Computed values

ωB97M-V/C-PCM//B3LYP-D4 predicts that Ga–As bond oxidation in Ga(OH)2(H2O)-AsH2 (GaAs cluster model) by aqueous H2O2 (concerted oxidation pathway, an alternative to the lowest one located, 3 additional explicit waters, etchant concentration 1 mol/L) (remark: this method missed its lab check; probably too high, as this functional overestimates saddles with a long O-O bond; the metal has fewer neighbors than in many solids, so may react far more easily than its film; the metal may hold too few waters; ωB97M-V's barriers on metals are below measured ones) has a Gibbs energy barrier at 25 °C (largest rise from the reactants or any minimum reached first) of 121.9 kJ/mol. r2SCAN on HSE06 geometries predicts that the Si–Si complex (SiHf–SiHf) in ordered Hf0.5Zr0.5O2 (Pc) (polar orthorhombic phase, Hf and Zr in alternate (001) planes, charge +1, spin 1/2, about C1 symmetry, nucleus: Zr with 7 O at 2.09 to 2.29 Å, 3.7 Å from the atom with the most spin) (remark: a lower, rearranged state exists; the isotropic part is numerically unsure by about 3 MHz; the isotropic part lacks core polarization; in a test radical the isotropic part was over 25% off the all-electron value) has an isotropic ⁹¹Zr hyperfine coupling a of 2.93 MHz. HSE06 on r2SCAN geometries gives an O atom (bonded to 1 Ga and 3 Zn; 3.87 Å from the defect) at an O vacancy (charge 0; the missing O was bonded to 2 Ga and 1 Zn; nearest metals Ga at 1.4 Å, Zn at 1.9 Å, Ga at 2.0 Å, Ga at 3.3 Å and Ga at 3.4 Å) in amorphous gallium zinc oxide with an atomic Ga:Zn ratio of 1:1 (remark: such values missed their lab check; a learned potential made the glass; the sign means little, as η is near 1) a quadrupole coupling C_Q of ¹⁷O of -2.90 MHz. rev-vdW-DF2 predicts that a bilayer of α-In2Se3-type Al2Te3 (fourfold side up) on α-In2Se3-type Al2Te3 (fourfold side down) in AbBcA AcBbA stacking (sites lettered from the bottom, anions in capitals) (remark: not checked against measurements; sensitive to the choice of valence shells) has an energy relative to AbBcA BaCcB stacking of 98.86 meV per unit cell and an interlayer spacing between the facing atomic planes of 4.166 Å. a mean-field microkinetic model on r2SCAN+rVV10//rev-vdW-DF2 (worse than guessing on published processes) gives thermal ALD of Mo on Mo(111) from Mo(PhEt)2, then H2 (doses: 10 Pa for 2 s then 100 Pa for 10 s, with 5 s purges, PhEt: ethylbenzene) (remark: this model missed its lab check; the precursor already loosens a ligand as it lands; the model has no sink for the precursor's carbon, so any that stays limits growth; no growth of Mo, with solid C favoured; that may be false, as this functional puts deposition too far uphill; a gap in growth may be false, as a full layer can jam in the model) a net Mo growth per cycle (400 °C) of 0.00 atoms/nm². HSE06 + one-dimensional multiphonon theory gives Ir replacing Ga (IrGa) in β-Ga2O3 (Ga site in a shell of 6 O, mean radius 2.00 Å, charge states +1 and 0 with net moments of 1 μB and 0 μB respectively) (remark: the host also self-traps holes; such values missed their lab check badly, and real capture can be far faster) a direct multiphonon capture cross-section at 300 K (hole capture at charge 0) of 9.7e-22 cm², a direct multiphonon capture cross-section at 150 K (hole capture at charge 0) of 3.5e-22 cm², a direct multiphonon capture cross-section at 450 K (hole capture at charge 0) of 4.8e-21 cm², a direct multiphonon capture coefficient at 300 K (hole capture at charge 0) of 5.9e-15 cm³/s and an activation energy of the capture cross-section near 300 K (hole capture at charge 0) of 0.08 eV. r2SCAN+rVV10 predicts that the reaction Si-CH3 + HBr → Si-Br + CH4 of one molecule with one Si-CH3 bond in organosilicate glass (SiCOH) with CH3/Si = 1 (Si22C22O33H66 model) (scission of one 1.85 Å bond chosen for its low-energy product, with 2 O and 2 C around the attacked silicon and 3 H and 1 Si around the leaving carbon, whose other bonds lie 111°, 111° and 112° from it) (remark: the glass is a bond-switching model) has a calculated gap of the cell at Γ (before the molecule comes) of 5.89 eV, a calculated gap of the cell at Γ (with the molecule beside it, before it reacts) of 5.86 eV, a calculated gap of the cell at Γ (at the transition state) of 4.14 eV and a calculated gap of the cell at Γ (in the product) of 5.92 eV. LAK on r2SCAN geometries gives an In atom (bonded to 5 O; 3.86 Å from the defect) at interstitial H (charge -1; as H on metal; nearest metals Zn at 1.7 Å, In at 1.9 Å, Zn at 2.5 Å, Ga at 2.9 Å and In at 3.2 Å) in amorphous In-Ga-Zn oxide (In:Ga:Zn = 5:1:3) (remark: such values missed their lab check, which had only other elements; a learned potential made the glass; usually not the lowest form at this charge) a quadrupole coupling C_Q of ¹¹⁵In of -272 MHz. HSE06 hybrid DFT gives the H–Ga complex (H_i–Ga_Al) in α-Al2O3 (N↑ − N↓ equivalent to 0 μB at q = -1 and 1 μB at q = -2) (remark: such energies were too low in their lab check) a vertical photoionization energy (electron release from charge -2) of 1.96 eV and a vertical emission energy if radiative (hole capture at charge -2) of 6.15 eV. r2SCAN on HSE06 geometries predicts that Ir on In's site in bixbyite In2O3 (Ia-3) (charge +2, spin 1, on the In site with 6 O at a mean 2.18 Å, about Ci symmetry, nucleus: In with 6 O at 2.10 to 2.37 Å, 3.37 Å from the atom with the most spin, mean of 2 alike) has a quadrupole coupling eQVzz/h of ¹¹⁵In of -160 MHz and a net spin on the atom (in its Voronoi cell) of 0.011 electrons. ωB97M-V/SMD//B3LYP-D4 with no outer waters predicts that [Fe(C2HO4)(H2O)4]⁺ in aqueous solution (octahedral, quintet, ligand bound by 2 carboxyl O, protonated at carboxyl O; ligand, in any protonation state: oxalate) has a lowest Wiberg bond order from Fe to the ligand's carboxyl O of 0.12, a highest Wiberg bond order from Fe to the ligand's carboxyl O of 0.20, a lowest Wiberg bond order from Fe to water of 0.15 and a highest Wiberg bond order from Fe to water of 0.17. HSE06 on r2SCAN geometries gives an O atom (bonded to 3 Zn; to 4 Zn without the defect; 2.44 Å from the defect) at an O vacancy (charge 0; the missing O was bonded to 4 Zn; nearest metals Zn at 1.6 Å, Zn at 1.8 Å, Zn at 1.8 Å, Zn at 2.2 Å and Zn at 2.7 Å) in amorphous indium zinc oxide with an atomic In:Zn ratio of 1:5 (remark: such values missed their lab check; a learned potential made the glass; it may ionize in a larger cell; the sign means little, as η is near 1) a quadrupole coupling C_Q of ¹⁷O of -2.94 MHz. HSE06 hybrid DFT predicts that the Lu–C complex (LuHf–CO) in monoclinic HfO2 (P21/c) (charge +2, spin 1/2, on the O site with 3 Hf at a mean 2.08 Å, about C1 symmetry, nucleus: O with 1 C at 1.41 Å and 3 Hf at 2.22 to 2.53 Å, 1.41 Å from the atom with the most spin) has an isotropic ¹⁷O hyperfine coupling a of -9.38 MHz, an axial ¹⁷O hyperfine coupling b (A∥ = a + 2b) of -14.3 MHz, a quadrupole coupling eQVzz/h of ¹⁷O of -7.73 MHz, a field-gradient asymmetry η of 0.57, a net spin on the atom (in its Voronoi cell) of 0.087 electrons and a net s spin on the atom (in its PAW sphere) of 0.001 electrons. HSE06 hybrid DFT predicts that La on Hf's site next to Y on Hf's site in HfSiO4 (I41/amd) (in its lowest form at each charge) (remark: the supercell may bias an open shell's anisotropy; not checked against measurements) has a change in formation energy at a hydrostatic volume change of -1.5% (charge +1, Fermi level at the valence band top) of 595 meV, a change in formation energy at a hydrostatic volume change of +1.5% (charge +1, Fermi level at the valence band top) of -588 meV, a change in formation energy at -2% biaxial strain in the (001) plane (charge +1, Fermi level at the valence band top) of 964 meV, a change in formation energy at +2% biaxial strain in the (001) plane (charge +1, Fermi level at the valence band top) of -876 meV, a change in formation energy at -1% strain under uniaxial stress along [100] in the most favourable orientation (charge +1, Fermi level at the valence band top) of 200 meV and a change in formation energy at +1% strain under uniaxial stress along [100] in the most favourable orientation (charge +1, Fermi level at the valence band top) of -242 meV. PBE0-D3(BJ) on r2SCAN+rVV10 geometries gives the reaction Si-O + HBr → Si-Br + H-O of one molecule with one Si-O bond in glassy La2Si2O7 (one representative site: d(Si–O) = 1.63 Å, attacked Si neighbors 4 O, leaving O neighbors 1 Si + 2 La, ∠Si–O–X = 103°, 134° from this bond) (remark: the same calculation in r2SCAN+rVV10 missed its lab check on reaction energies; a learned potential made the glass; other bonds change too; the search is unsure in glasses with a metal; the molecule splits at another bond first) a reaction energy (from the free gas and the empty glass, negative if favourable) of 0.70 eV. rev-vdW-DF2 predicts that the reaction Ru(acac)2(CO)2(g) + 3 [AlH(CH3)2]2(g) → RuAl6(s) + 2 CH3CCC(CH3)O(g) + 2 CO(g) + H2(g) + 10 CH3(g) + 2 CH4(g) + 2 H2O(g) (acac: acetylacetonate) (remark: this method missed its lab check, putting depositions too far uphill) has an electronic reaction energy of 22.29 eV, a reaction free energy with each gas at 1 bar (200 °C) of 10.87 eV, a reaction free energy with each gas at 1 bar (300 °C) of 8.72 eV and a reaction free energy with each gas at 1 bar (400 °C) of 6.59 eV. HSE06 on r2SCAN+rVV10 geometries gives La-doped polar orthorhombic ZrO2 (Pca2₁) with La on 12.5% of cation sites and charge-compensating vacancies on 3.12% of O sites (in-plane lattice fixed to the polar phase's (111) plane at 0% biaxial strain, most stable orientation of this phase, one Zr28La4O62 special quasirandom structure) (remark: not checked against measurements; the polar phase is strongly distorted; the best-oriented polar phase is strongly distorted) an energy relative to the polar Pca21 film of 0.0 meV per formula unit. r2SCAN+rVV10 gives a single B atom adsorbed on clean MgO(100) a distance to the nearest O atom (at its lowest site) of 1.37 Å, a height above the clean surface's outermost atom (at its lowest site) of 1.38 Å, a Bader charge (at its lowest site) of 0.11 e and a magnitude of its Hirshfeld spin moment (at its lowest site) of 0.48 μB. r2SCAN+rVV10 gives the P21/c monoclinic phase of Hf0.5Zr0.5O2 with Al dopants on 3.12% of cation sites and P co-dopants on 3.12% (0 GPa, Hf15Zr15AlPO64 quasirandom supercell, single configuration) (remark: not checked against measurements) an energy relative to the polar Pca21 phase of -47.3 meV per formula unit. harmonic transition-state theory on rev-vdW-DF2 predicts that the reaction Cu(hfac)(vtms)* → Cu(CF3C(O)CC(CF3)O)(vtms)* + H* on Al-terminated θ-CuAl2(001) precovered with 1.6 CH3CH(CH2)CH3 per nm² (1.83 nm² cell, hfac: hexafluoroacetylacetonate, vtms: vinyltrimethylsilane, SiC5H12) (remark: this method missed its lab check on clean surfaces' barriers; the layer has a lower arrangement that the search missed; may be too fast, as any rise to the separated fragments isn't counted) has a log10 of the forward rate constant in s⁻¹ (200 °C) of -10.2, a log10 of the forward rate constant in s⁻¹ (300 °C) of -6.1, a log10 of the forward rate constant in s⁻¹ (400 °C) of -3.2 and a log10 of the reaction probability per collision from the gas (300 °C, if the layer doesn't block it) of 0.0. r2SCAN+rVV10 predicts that polar orthorhombic ZrO2 (space group Pca2_1) with 6.25% of the cations replaced by Mg and 6.25% by W (0 GPa, Zr28Mg2W2O64 quasirandom supercell, single configuration) has a mean Bader charge of Mg of 1.78 e, a mean Bader charge of Zr of 2.69 e, a mean Bader charge of W of 3.14 e and a mean Bader charge of O of -1.33 e. r2SCAN on r2SCAN+rVV10 geometries predicts that a surface O atom (bonded to Zn, and to Si of the adsorbate; accepting an H bond from O; 0.6 Å above the adsorbate-free surface's top heavy atom) beside reacted SiH4 (split into SiH3 (on O) and H (on Zn)) on hydroxylated wurtzite ZnO(0001), with 5.6 bridging OH per nm² (coverage 0.92 per nm²) (remark: the slab has an unscreened polarization field; other products may be lower) has a Bader charge of O (ground state) of -1.50 e and a Bader charge of O (with the core hole, counting its charge) of -0.87 e. r2SCAN+rVV10//rev-vdW-DF2 gives the reaction NiCp(NO)(g) → Ni(s) + 5/2 C2H2(g) + NO(g) (remark: this method missed its lab check, putting depositions too far uphill) an electronic reaction energy of 6.34 eV, a reaction free energy with each gas at 1 bar (200 °C) of 4.08 eV, a reaction free energy with each gas at 1 bar (300 °C) of 3.66 eV and a reaction free energy with each gas at 1 bar (400 °C) of 3.24 eV. r2SCAN meta-GGA gives a vacancy of O next to interstitial H in α-quartz GeO2 (P3121) (charge -1) (remark: such values missed their lab check) an initial-state O 1s binding-energy shift from the perfect crystal (one atom 0.1 Å from the defect's centre) of -0.81 eV, an initial-state Ge 2p binding-energy shift from the perfect crystal (mean over 2 atoms 2.0 Å from the defect's centre) of -0.62 eV, an initial-state O 1s binding-energy shift from the perfect crystal (mean over 2 atoms 2.6 Å from the defect's centre) of -0.81 eV, an initial-state O 1s binding-energy shift from the perfect crystal (mean over 2 atoms 2.7 Å from the defect's centre) of -0.89 eV, an initial-state Ge 2p binding-energy shift from the perfect crystal (mean over 2 atoms 3.0 Å from the defect's centre) of -0.80 eV and an initial-state O 1s binding-energy shift from the perfect crystal (mean over 2 atoms 3.3 Å from the defect's centre) of -0.39 eV.